According to transition-state theory on optB88-vdW//r2SCAN+rVV10 (no better than guessing on published processes), the initial uptake of tricarbonyl(cycloheptatriene)molybdenum after the inhibitor acetylacetone (enol) (100 Pa; a full layer wherever it stays) on bare W(110) versus amorphous Si3N4 with 4.3 NH2 and 4.3 NH per nm² (precursor at 10 Pa) (remark: r2SCAN+rVV10 missed its lab check on sticking probabilities; first steps on ideal surfaces, not a film's selectivity; one patch of a glass that a learned potential made; the slab has a lower form; this approach missed its lab check on selectivity; uptake on W(110) is rough) has a log10(R_W(110)/R_Si3N4) for uptake at 150 °C of -12.0, a log10(R_W(110)/R_Si3N4) for uptake at 250 °C of -10.5 and a log10(R_W(110)/R_Si3N4) for uptake at 350 °C of -9.4. According to DFT (r2SCAN), a Ga atom (neighbours O at 1.79, 1.83, 1.89 and 1.95 Å; nearest metal Zn at 2.82 Å; 3.06 Å from the defect) at an O vacancy (charge +2; the missing O was bonded to 1 In and 2 Ga; nearest metals In at 2.3 Å, Ga at 2.5 Å, Zn at 2.9 Å, Ga at 3.1 Å and Ga at 3.5 Å) in low-density amorphous InGaZnO4 (5.53 g/cm³) (remark: not checked against measurements; a learned potential made the glass; without the cell's charged background, about 0.2 eV higher per unit of positive charge; with the core hole its sign may differ) has a Ga 1s BE shift (initial state only) vs. mean Ga BE of the defect-free film of 0.48 eV and an initial-state gallium 1s core-electron binding energy minus that of the same atom without the defect of 0.62 eV.